MgZnO2, Pmc2₁ phase, with 12.5% of Zn replaced by W (2.6 × 10^21 cm^-3), ordered alloy, periodic array of neutral dopants, at the undoped r2SCAN lattice, site symmetry m
functional: r2SCAN
remark: not checked against measurements; the host is distorted throughout the cell; another form is close in energy, and other methods may prefer it
mean nearest-neighbor distance of W: 2.032 Å
shortest nearest-neighbor distance of W: 1.913 Å
longest nearest-neighbor distance of W: 2.198 Å
displacement of W from the lattice site: 0.34 Å
magnetic moment per dopant: 2 μB
mean nearest-neighbor distance of the replaced atom in the undoped host: 1.982 Å